With harmonic transition-state theory on optB88-vdW//rev-vdW-DF2, we obtain for the dissociation of adsorbed MoCl5 into adsorbed MoCl4 and Cl on Mo(321) (remark: the same calculation in rev-vdW-DF2 missed its lab check on barriers; the saddle has no imaginary mode on a rigid slab; it probably has a faster way to split; the saddle is mainly another motion than the bond's breaking; further bonds break past the saddle) a log10 of the forward rate constant in s⁻¹ at 200 °C of 12.3, a log10 of the forward rate constant in s⁻¹ at 300 °C of 12.3, a log10 of the forward rate constant in s⁻¹ at 400 °C of 12.3, a log10(k_rev/s⁻¹) at 300 °C, per site at unit coverages of 0.7 and a reactive sticking coefficient at 300 °C (log10) of 0.0. With harmonic transition-state theory on r2SCAN+rVV10//rev-vdW-DF2, we obtain for the elementary step CNC(CH3)NC* + O* → CNC(CH2)NC* + OH* on Ru(0001) (remark: the same calculation in rev-vdW-DF2 missed its lab check on barriers) a common logarithm of the rate constant of the forward reaction in s⁻¹ per site, at 200 °C and unit coverages of -2.0, a common logarithm of the rate constant of the forward reaction in s⁻¹ per site, at 300 °C and unit coverages of 0.4, a common logarithm of the rate constant of the forward reaction in s⁻¹ per site, at 400 °C and unit coverages of 2.0 and a log10(k_rev/s⁻¹) at 300 °C, per site at unit coverages of 7.1. Calculations on the dissociation of adsorbed IrO3 into adsorbed IrO2 and O on Ir(211) with harmonic transition-state theory on rev-vdW-DF2 (remark: this method missed its lab check on barriers) yield a log10 of the forward rate constant in s⁻¹ at 200 °C of 9.1, a log10 of the forward rate constant in s⁻¹ at 300 °C of 9.7, a log10 of the forward rate constant in s⁻¹ at 400 °C of 10.2 and a log10(k_rev/s⁻¹) at 300 °C, per site at unit coverages of -1.8. With harmonic transition-state theory on r2SCAN+rVV10//rev-vdW-DF2, we obtain for the dissociation of adsorbed CF3C(O)CC(O)CF2O into adsorbed CF2C(O)CC(CF3)O and O on Cu(111) (remark: the same calculation in rev-vdW-DF2 missed its lab check on barriers) a log10 of the forward rate constant in s⁻¹ at 200 °C of -3.5, a log10 of the forward rate constant in s⁻¹ at 300 °C of -0.6, a log10 of the forward rate constant in s⁻¹ at 400 °C of 1.5 and a log10(k_rev/s⁻¹) at 300 °C, per site at unit coverages of 8.9.